{"formula": "vacancy-ordered double perovskite Cs2SnCl6", "sg": "Fm-3m", "case": "+1% biaxial strain in the (001) plane", "xc": "DFT-PBE", "energy relative to the unstrained cell [meV/atom]": 0.131, "mean in-plane stress, positive in tension [GPa]": 0.131}
{"formula": "W3MoS3Se5", "sg": "Cm, no. 8", "case": "ε_biax = +0.8% in the (100) plane", "xc": "GFN1-xTB (tight binding)", "energy relative to the unstrained cell [meV/atom]": 1.466, "mean in-plane stress, positive in tension [GPa]": 1.574}
{"formula": "RuPd4AlI2", "case": "sheet, +1% biaxial strain in its plane", "xc": "CHGNet 0.3.0 (machine-learned potential)", "energy relative to the unstrained cell [meV/atom]": 1.001, "mean in-plane stress, positive in tension [N/m]": 0.787}
{"formula": "CdZnO2", "sg": "P3m1, no. 156", "case": "ε_biax = +1.5% in the (0001) plane", "xc": "DFT-PBEsol", "energy relative to the unstrained cell [meV/atom]": 2.371, "mean in-plane stress, positive in tension [GPa]": 1.920}
{"formula": "Hf2ZrTiO8", "sg": "Cm", "case": "-1.5% uniaxial strain along [001]", "xc": "DFT-PBEsol", "energy relative to the unstrained cell [meV/atom]": 2.484, "uniaxial stress, positive in tension [GPa]": -3.833}
{"formula": "Mo2S3Se", "sg": "C2/m, no. 12", "case": "+1.6% (100) biaxial strain, out-of-plane dimension fixed", "xc": "PET-MAD-S 1.6+D3(BJ) (machine-learned potential)", "energy relative to the unstrained cell [meV/atom]": 7.034, "mean in-plane stress, positive in tension [GPa]": 3.659}
{"formula": "B2 WMo", "case": "ε_biax = +1.5% in the (001) plane", "xc": "EAM (force field)", "energy relative to the unstrained cell [meV/atom]": 11.78, "mean in-plane stress, positive in tension [GPa]": 7.819}
{"formula": "rutile HfO2", "sg": "P42/mnm", "case": "+3.6% uniaxial strain along [100]", "xc": "DFT-PBE", "energy relative to the unstrained cell [meV/atom]": 6.919, "uniaxial stress, positive in tension [GPa]": 5.092}